## In3PAsSb (space group Imm2), +0.75% biaxial strain in the (100) plane
DFT (PBE) results
longest distance from Sb to its first shell of neighbours: 2.831 Å
strain normal to the (100) plane: -0.506 %

## BiSb3SeTe5 (space group Cm), -1.2% biaxial strain in the (100) plane
PBE+D3(BJ) results
longest distance from Sb to its first shell of neighbours: 3.198 Å
strain normal to the (100) plane: 1.334 %

## ordered AlAs0.5Sb0.5 (space group #21), uniaxial strain ∥ [100]: -3%
DFT (PBEsol) results
longest distance from Sb to its first shell of neighbours: 2.651 Å
mean transverse strain: 1.043 %

## ordered In0.5Ga0.5P0.5Sb0.5 (space group #25), (100) in-plane biaxial strain of -2.4%
DFT (PBE) results
longest distance from Sb to its first shell of neighbours: 2.778 Å
strain normal to the (100) plane: 1.643 %

## ordered AlAs0.875Sb0.125 (space group #6), (001) in-plane biaxial strain of +2%
DFT (PBEsol) results
longest distance from Sb to its first shell of neighbours: 2.653 Å
strain normal to the (001) plane: -1.682 %

## Sb2Se3 (space group Pnma), +1% biaxial strain in the (100) plane
PBE+D3(BJ) results
longest distance from Sb to its first shell of neighbours: 3.145 Å
strain normal to the (100) plane: -0.906 %

## KSbO3 (space group #62)
DFT (PBEsol) results
longest distance from Sb to its first shell of neighbours: 1.996 Å

## SbSeI (space group Pnma), +1.2% biaxial strain in the (100) plane
PBE+D3(BJ) results
longest distance from Sb to its first shell of neighbours: 3.160 Å
strain normal to the (100) plane: -0.935 %

## Pt3Zn3SnSb (space group #25), (100) in-plane biaxial strain of +1.5%
DFT (PBE) results
longest distance from Sb to its first shell of neighbours: 3.122 Å
strain normal to the (100) plane: -2.235 %

## Au4In7Sb (space group Amm2)
DFT (PBEsol) results
longest distance from Sb to its first shell of neighbours: 2.855 Å

## Ga6P4SbAs (space group #6), (001) in-plane biaxial strain of -1.2%
DFT (PBEsol) results
longest distance from Sb to its first shell of neighbours: 2.588 Å
strain normal to the (001) plane: 0.566 %

## ScPb2SbO6 (space group #44)
DFT (PBE) results
longest distance from Sb to its first shell of neighbours: 2.026 Å

## Ba2Sb2O5 (space group #14), (001) in-plane biaxial strain of +2%
r2SCAN meta-GGA results
longest distance from Sb to its first shell of neighbours: 2.120 Å
strain normal to the (001) plane: -1.178 %

## Sb4S3Se3 (space group P21/m), +0.5% biaxial strain in the (001) plane
r2SCAN+D3(BJ) results
longest distance from Sb to its first shell of neighbours: 3.481 Å
strain normal to the (001) plane: -0.460 %

## Ge2Sb2SeTe4 (space group #8), (010) in-plane biaxial strain of -4.5%
DFT (PBEsol) results
longest distance from Sb to its first shell of neighbours: 3.047 Å
strain normal to the (010) plane: 0.947 %

## ordered Sn0.5Ge0.5Sb2Te4 (space group #10), uniaxial strain ∥ [100]: +0.75%
rev-vdW-DF2 results
longest distance from Sb to its first shell of neighbours: 3.250 Å
mean transverse strain: -0.248 %